First-principles data

SrSnF4 (P4/mmm); r²SCAN (remark: has imaginary modes; without LO-TO splitting); ω_max(Γ): 340 cm⁻¹
triclinic V₃SnO₈ (P1); PBEsol+U (remark: signs depend on the cell's orientation); piezo coefficient d21: -0.5 pC/N; piezo coefficient d22: -0.1 pC/N; piezo coefficient d23: -0.3 pC/N; piezo coefficient d24: -1.9 pC/N; piezo coefficient d25: -0.4 pC/N; piezo coefficient d26: 2.5 pC/N
CaCuSi4O10 (P4/ncc); r2SCAN and HSE06; highest infrared-active longitudinal optical mode frequency: 1296 cm⁻¹
BiScS2 (P1); r2SCAN and r2SCAN+rVV10; clamped-ion dielectric permittivity ε(∞): 10.3; vibrational part of the static dielectric constant: 10.7; index of refraction: 3.22; n_max − n_min: 0.578; reflectance R (hν < Eg): 0.276; electronic polarizability αe: 18.1 Å³ per formula unit